Simulation summary

formula & space group & case & theory & E$_{f}$ [eV] \\
\hline
Rh$_{3}$S$_{8}$ & R$\bar{3}$, rhombohedral & neutral missing sulfur atom (3-fold site), Rh-rich environment, 33 atoms per supercell & PET-OMat-S (machine-learned potential) & 0.98 \\